First-principles data

At the DFT-HSE06 level, monoclinic In3Sc4YN8 in Pm, no. 6 ((001) in-plane biaxial strain of +1%) shows a computed band-gap energy of 2.29 eV.